{"compound": "HfSnS2Se2", "system": "Cl substituting for S in a sheet, 12.5% Cl", "method": "r2SCAN", "density of states N(E) averaged over approximately E_F ± 0.4 eV [states/eV per atom]": 0.101}
{"compound": "AlZr", "space_group": "P-6m2, #187", "system": "W incorporated on the Zr sublattice, on 1 of 18 sublattice sites", "method": "r2SCAN", "density of states N(E) averaged over approximately E_F ± 0.4 eV [states/eV per atom]": 0.914}
{"compound": "Zr2TaC3", "space_group": "P-3m1, #164", "system": "neutral vacant Zr site, supercell of 24 atoms", "method": "PBEsol", "density of states N(E) averaged over approximately E_F ± 0.4 eV [states/eV per atom]": 0.301}
{"compound": "NbW2Si6", "space_group": "C2/m", "method": "PBE", "density of states N(E) averaged over approximately E_F ± 0.4 eV [states/eV per atom]": 0.237}
{"compound": "InAlNSb", "space_group": "R3m, #160", "system": "neutral F interstitial defect, supercell of 28 atoms", "method": "LDA", "density of states N(E) averaged over approximately E_F ± 0.4 eV [states/eV per atom]": 0.236}
{"compound": "GaAlNAs", "space_group": "R3m, #160", "system": "neutral vacant As site, supercell of 28 atoms", "method": "PBE", "density of states N(E) averaged over approximately E_F ± 0.4 eV [states/eV per atom]": 0.133}
{"compound": "HfTiNb2O8", "space_group": "C222", "method": "PBE", "density of states N(E) averaged over approximately E_F ± 0.4 eV [states/eV per atom]": 0.463, "spin polarization near the Fermi level [%]": 50.89, "largest single-site spin moment (m_max) [μB]": 0.635, "ΔH_mix relative to HfTi3O8 (C222) and HfNb3O8 (C222) [meV/atom]": -39.25}
{"compound": "CdGeBi2", "space_group": "P-4m2, #115", "system": "Sn incorporated on the Bi sublattice, 12.5% Sn substitution", "method": "LDA", "density of states N(E) averaged over approximately E_F ± 0.4 eV [states/eV per atom]": 0.427}
{"compound": "Fe2ScIn3S8", "space_group": "R-3m, #166", "method": "PBEsol", "density of states N(E) averaged over approximately E_F ± 0.4 eV [states/eV per atom]": 0.408, "spin polarization near the Fermi level [%]": -97.21, "largest single-site spin moment (m_max) [μB]": 3.262}
{"compound": "arsenolamprite (As)", "method": "r2SCAN", "density of states N(E) averaged over approximately E_F ± 0.4 eV [states/eV per atom]": 0.080}
{"compound": "SnSi2Ge3", "space_group": "P3m1, #156", "system": "neutral antisite Ge on the Si sublattice (site 2 of 2), supercell of 24 atoms", "method": "PBE", "density of states N(E) averaged over approximately E_F ± 0.4 eV [states/eV per atom]": 0.082}
{"compound": "GeSi3C3Sn", "space_group": "P3m1, #156", "system": "Sb incorporated on the Si sublattice (next to 3 C), on 1 of 12 sublattice sites", "method": "LDA", "density of states N(E) averaged over approximately E_F ± 0.4 eV [states/eV per atom]": 0.182}
{"compound": "YNbB4", "space_group": "Pmmm, #47", "method": "LDA", "density of states N(E) averaged over approximately E_F ± 0.4 eV [states/eV per atom]": 0.146}
{"compound": "Hf2SSe2Te", "system": "2D sheet", "method": "PBEsol", "density of states N(E) averaged over approximately E_F ± 0.4 eV [states/eV per atom]": 0.204}
{"compound": "W4Te3S5", "system": "2D sheet", "method": "r2SCAN", "density of states N(E) averaged over approximately E_F ± 0.4 eV [states/eV per atom]": 0.196}
{"compound": "Hf4CN3", "space_group": "R-3m", "system": "P substituting for N (site 1 of 2), 1 in 12", "method": "r²SCAN+rVV10", "density of states N(E) averaged over approximately E_F ± 0.4 eV [states/eV per atom]": 0.232}
{"compound": "GdYSb2", "space_group": "R-3m", "method": "r2SCAN", "density of states N(E) averaged over approximately E_F ± 0.4 eV [states/eV per atom]": 0.121, "spin polarization near the Fermi level [%]": 11.08, "largest single-site spin moment (m_max) [μB]": 7.069}
{"compound": "TiTaWN3", "space_group": "P3m1, #156", "method": "LAK", "density of states N(E) averaged over approximately E_F ± 0.4 eV [states/eV per atom]": 0.233}
{"compound": "V2W2MoC3N2", "space_group": "Cm, #8", "method": "PBEsol", "density of states N(E) averaged over approximately E_F ± 0.4 eV [states/eV per atom]": 0.196}
{"compound": "HgGeSb2", "space_group": "R3m", "system": "Sn substituting for Sb (next to 3 Ge and 1 Hg), 1 in 14", "method": "PBEsol", "density of states N(E) averaged over approximately E_F ± 0.4 eV [states/eV per atom]": 0.333}
{"compound": "LiCuZr4S8", "space_group": "I-4m2", "method": "RPBE", "density of states N(E) averaged over approximately E_F ± 0.4 eV [states/eV per atom]": 0.383}
{"compound": "HfNbSnS6", "space_group": "P3m1, #156", "system": "Ti incorporated on the Hf sublattice, on 1 of 4 sublattice sites", "method": "r²SCAN+D3(BJ)", "density of states N(E) averaged over approximately E_F ± 0.4 eV [states/eV per atom]": 0.264}
{"compound": "PaSO", "space_group": "F-43m, #216", "system": "As incorporated on the S sublattice, on 1 of 8 sublattice sites", "method": "optB88-vdW", "density of states N(E) averaged over approximately E_F ± 0.4 eV [states/eV per atom]": 1.753}
{"compound": "HfZrTi4N6", "space_group": "C2/m", "method": "LDA", "density of states N(E) averaged over approximately E_F ± 0.4 eV [states/eV per atom]": 0.386}